Calculated properties

LAK on r2SCAN geometries run on 4H-SiC:Mn (P63mc, 1.56% of Si sites, [Mn] = 7.6×10²⁰ cm⁻³), ordered neutral k-site dopants, 4 C neighbors, undoped-host lattice (r2SCAN), site sym. 3m, w/o SOC (remark: not checked against measurements; another form is close in energy, and other methods may prefer it) finished: theoretical mean energy of the minority-spin impurity band in the gap (above the valence band edge) = 2.99 eV, theoretical bottom of the minority-spin impurity band in the gap (above the valence band edge) = 2.89 eV, theoretical top of the minority-spin impurity band in the gap (above the valence band edge) = 3.04 eV, filling of the minority-spin impurity band in the gap = 0.0 %, share on Mn of the minority-spin impurity band in the gap = 73 %, share on Mn's neighbors of the minority-spin impurity band in the gap = 4 %